DFT results

Crystal, Space group, Functional, Result
MgHfAu2, Fm-3m, r2SCAN, ε2 at 3 eV excluding the intraband (Drude) term 8.0; ε2 at 5 eV excluding the intraband (Drude) term 6.8
SrFeCoP2, I-4m2, r2SCAN, ε2 at 0.5 eV excluding the intraband (Drude) term 24; ε2 at 0.75 eV excluding the intraband (Drude) term 22; ε2 at 1 eV excluding the intraband (Drude) term 18; ε2 at 1.25 eV excluding the intraband (Drude) term 27; ε2 at 1.5 eV excluding the intraband (Drude) term 18; ε2 at 2 eV excluding the intraband (Drude) term 14
B4Ca2Co2Ir2Rh, "Fmmm, No. 69", r2SCAN, ε2 at 0.5 eV excluding the intraband (Drude) term 24; ε2 at 0.75 eV excluding the intraband (Drude) term 24; ε2 at 1 eV excluding the intraband (Drude) term 26; ε2 at 1.25 eV excluding the intraband (Drude) term 27; ε2 at 1.5 eV excluding the intraband (Drude) term 22; ε2 at 2 eV excluding the intraband (Drude) term 13
Cu2In4Sr3, "C2/m, No. 12", r2SCAN, ε2 at 0.5 eV excluding the intraband (Drude) term 45; ε2 at 0.75 eV excluding the intraband (Drude) term 25; ε2 at 1 eV excluding the intraband (Drude) term 21; ε2 at 1.25 eV excluding the intraband (Drude) term 29; ε2 at 1.5 eV excluding the intraband (Drude) term 36; ε2 at 2 eV excluding the intraband (Drude) term 15
Ag4Sn3Te8, "R-3m, No. 166", r²SCAN+rVV10, ε2 at 0.5 eV excluding the intraband (Drude) term 22; ε2 at 0.75 eV excluding the intraband (Drude) term 13; ε2 at 1 eV excluding the intraband (Drude) term 12; ε2 at 1.25 eV excluding the intraband (Drude) term 8.5; ε2 at 1.5 eV excluding the intraband (Drude) term 6.3; ε2 at 2 eV excluding the intraband (Drude) term 6.6
Mg5Au, Cmcm, r2SCAN, ε2 at 3 eV excluding the intraband (Drude) term 4.1; ε2 at 5 eV excluding the intraband (Drude) term 1.2
In6PdSr2, "P-3m1, No. 164", r2SCAN, ε2 at 3 eV excluding the intraband (Drude) term 10; ε2 at 5 eV excluding the intraband (Drude) term 4.3
Mg2NbRh4In, P4/mmm, r2SCAN, ε2 at 3 eV excluding the intraband (Drude) term 18; ε2 at 5 eV excluding the intraband (Drude) term 10
CLa3Se2, "C2/c, No. 15", r²SCAN+rVV10, ε2 at 3 eV excluding the intraband (Drude) term 4.7; ε2 at 5 eV excluding the intraband (Drude) term 8.1
GeRuV2, "P21/m, No. 11", r2SCAN, ε2 at 0.5 eV excluding the intraband (Drude) term 58; ε2 at 0.75 eV excluding the intraband (Drude) term 35; ε2 at 1 eV excluding the intraband (Drude) term 37; ε2 at 1.25 eV excluding the intraband (Drude) term 34; ε2 at 1.5 eV excluding the intraband (Drude) term 34; ε2 at 2 eV excluding the intraband (Drude) term 32
GaRuSr, "P4/nmm, No. 129", r2SCAN, ε2 at 3 eV excluding the intraband (Drude) term 11; ε2 at 5 eV excluding the intraband (Drude) term 4.7
Ga4Ni2RhSr, "R-3m, No. 166", r2SCAN, ε2 at 0.5 eV excluding the intraband (Drude) term 31; ε2 at 0.75 eV excluding the intraband (Drude) term 39; ε2 at 1 eV excluding the intraband (Drude) term 21; ε2 at 1.25 eV excluding the intraband (Drude) term 25; ε2 at 1.5 eV excluding the intraband (Drude) term 23; ε2 at 2 eV excluding the intraband (Drude) term 12